HSE06 predicts that a neutral N monovacancy (VN) (site 4 of 4) in CHf4N3 (C2/m) (periodic cell with 48 atoms) has a density of states within about 0.4 eV of the Fermi level of 0.216 states/eV per atom.

r2SCAN gives a neutral Pd monovacancy (VPd) in AgPdS4 (P2/c) (periodic cell with 24 atoms) (remark: doubtful: the cell's symmetry or starting geometry may have kept it from a lower structure) a density of states within about 0.4 eV of the Fermi level of 0.498 states/eV per atom.

r2SCAN gives a neutral Ru vacancy (site 1 of 2) in Ru3CoRh2Al6 (Cmmm) (36-atom cell) a density of states within about 0.4 eV of the Fermi level of 0.398 states/eV per atom.

LDA predicts that Al4CuNi3 (Pmmm) has a density of states within about 0.4 eV of the Fermi level of 0.332 states/eV per atom.

PBEsol predicts that a neutral Fe monovacancy (VFe) (site 1 of 3) in CoFe14Pt (Pm-3m) (periodic cell with 32 atoms) has a density of states within about 0.4 eV of the Fermi level of 0.902 states/eV per atom, a spin polarisation near the Fermi level of 5.19 %, a net spin moment of the cell of 70.46 μB and a largest spin moment on one atom of 2.635 μB.

AM05 gives Co2Ga3Sn (Fmm2) a density of states within about 0.4 eV of the Fermi level of 0.632 states/eV per atom.

r2SCAN+SOC predicts that Ir substituting for Al (site 3 of 3) in WAl5 (P6322) (1 in 30) has a density of states within about 0.4 eV of the Fermi level of 0.264 states/eV per atom.

HSE06 predicts that Zr incorporated on the Nb sublattice (Zr_Nb) in Nb2RhV3 (P63/mmc) (site fraction 1/12) has a density of states within about 0.4 eV of the Fermi level of 0.683 states/eV per atom.

v2-sregTM gives rock-salt ZrN (Fm-3m) a density of states within about 0.4 eV of the Fermi level of 0.319 states/eV per atom.

r2SCAN gives F6HPd (C2/m) a density of states within about 0.4 eV of the Fermi level of 0.646 states/eV per atom.

r2SCAN+SOC predicts that a neutral La monovacancy (VLa) (next to 4 La and 12 Rh) in La3Rh8Sr (R3m) (periodic cell with 36 atoms) has a density of states within about 0.4 eV of the Fermi level of 0.849 states/eV per atom.

r2SCAN gives N6TaTi2Zr3 (C2/m) a density of states within about 0.4 eV of the Fermi level of 0.394 states/eV per atom.